{"compound": "LaIrGe", "space_group": "P63/mmc, #194", "system": "neutral antisite Ir on the Ge sublattice (Ir_{Ge}), vs. pure elements, 24 atoms/cell", "method": "DFT (PBEsol)", "formation energy [eV]": 1.15}
{"compound": "Sr2ZnGa3Al4", "space_group": "P-4m2, #115", "system": "neutral Sr monovacancy (V_{Sr}), vs. pure elements, 40 atoms/cell", "method": "DFT (r2SCAN)", "formation energy [eV]": 3.11}
{"compound": "ordered Al0.75Ga0.25N", "space_group": "P3m1, #156", "system": "neutral N monovacancy (V_{N}) (site 4 of 4), vs. pure elements, 32 atoms/cell", "method": "DFT (PBEsol)", "formation energy [eV]": 5.77}
{"compound": "Sr10Bi4O3", "space_group": "I4/mmm, #139", "system": "neutral Sr monovacancy (V_{Sr}) (site 2 of 4), vs. pure elements, 34 atoms/cell", "method": "SevenNet-0 (machine-learned potential)", "formation energy [eV]": 0.79}